Simulation summary

- CH2 adsorbed on Ru(10-15) precovered with 7.4 CH3 per nm², 1.35 nm² cell: optB88-vdW//rev-vdW-DF2 (remark: the same calculation in rev-vdW-DF2 missed its lab check on clean surfaces) formation energy relative to CH4(g) and H2(g) 0.99 eV, adsorption energy relative to that on the clean surface (positive = destabilized) 0.53 eV
- CH3O adsorbed on Ir(211) precovered with hexafluoroacetylacetonate at 1.6 per nm², 1.82 nm² cell, hfac: hexafluoroacetylacetonate: rev-vdW-DF2 (remark: this method missed its lab check on clean surfaces) E_form (ref. CH4(g), H2O(g), H2(g)) 0.04 eV
- Ta(NH)I3_ad on N-term. ε-TaN(10-11): rev-vdW-DF2 (remark: this method missed its lab check; a pose with a barely broken bond is lower; some starts fell apart, so it may be short-lived) E_form using solid Ta and HI, NH3 and H2 gases as references -6.63 eV
- CF2* on Rh(100): optB88-vdW//rev-vdW-DF2 (remark: the same calculation in rev-vdW-DF2 missed its lab check) E_form (ref. HF(g), CH4(g), H2(g)) 1.60 eV
- interstitial H near the interface of amorphous La2O3 on amorphous HfO2, 1.2 Å into the amorphous La2O3 from interface 1, bonded to 1 O at charge +1, bonded to 3 La at charge -1, Fermi level at the VBM of amorphous La2O3, against H2 molecules: HISS (remark: one site in one model; includes a wider rearrangement of the stack; not checked against measurements) E_form(q = +1) -3.83 eV
- a Ga vacancy near the interface of SiO2 on the polar faces of GaN, 0.6 Å into the GaN from interface 1, the Ga face, (0001), of GaN against SiO2, at a site bonded to 3 N + 1 O, Fermi level at the VBM of GaN, against α-Ga: HISS (remark: one site in one model; includes a wider rearrangement of the stack; not converged with the cell's size; a hybrid's energy for a metal is a doubtful reference; not checked against measurements) E_form(q = +3) -0.08 eV
- adsorbed CCCHCC on Al/Ru-terminated RuAl(110): RPBE//rev-vdW-DF2 (remark: the same calculation in rev-vdW-DF2 missed its lab check) formation energy relative to CH4(g) and H2(g) 8.37 eV
- SiH3SiH2 adsorbed on (111)-oriented, Ni/Si-terminated NiSi after prior adsorption of 2.6 PF3 per nm², 1.16 nm² cell: RPBE//rev-vdW-DF2 (remark: the same calculation in rev-vdW-DF2 missed its lab check on clean surfaces) formation energy relative to SiH4(g) and H2(g) 0.18 eV, adsorption energy relative to that on the clean surface (positive = destabilized) 0.56 eV
- vacant Ga site near the interface of pseudomorphic Al0.5Ga0.5N on GaN(0001), 6.2 Å into the GaN from interface 1, the Ga face, (0001), of GaN against Al0.5Ga0.5N, at a site bonded to 4 N, Fermi level at the VBM of GaN, against α-Ga: HSE06 (remark: one site in one model; a hybrid's energy for a metal is a doubtful reference; not checked against measurements) E_form(q = 0) 7.84 eV, E_form(q = -1) 9.22 eV, E_form(q = -2) 11.04 eV, E_form(q = -3) 13.27 eV
- O interstitial in amorphous InGaZnO4, at a site where it rests at charge 0 as a peroxide ion, with O bonded to Ga at 1.95 Å, Ga at 2.16 Å, and O bonded to Zn at 1.99 Å, Ga at 2.03 Å, Fermi level at the conduction band minimum, against ½O2: HSE06 (remark: a learned potential made the glass; not checked against measurements, and a related check on crystals missed; one site in one model; includes a lasting rearrangement of the glass) E_form, charge state -2 -0.77 eV
- Cu on Ga's site near the interface of amorphous Al2O3 on amorphous InGa3Zn2O8, 0.4 Å into the amorphous InGa3Zn2O8 from interface 1, at a site bonded to 4 O, Fermi level at the VBM of amorphous InGa3Zn2O8, against fcc Cu and α-Ga: HSE06 (remark: one site in one model; includes a wider rearrangement of the stack; a hybrid's energy for a metal is a doubtful reference; not checked against measurements) E_form(q = +1) 3.84 eV
- TiCp2 adsorbed on Si-terminated C49-TiSi2(021) (axes a < c < b): optB88-vdW//rev-vdW-DF2 (remark: the same calculation in rev-vdW-DF2 missed its lab check; the surface itself rearranges) E_f [reference phases: Ti(s), CH4(g), H2(g)] 8.63 eV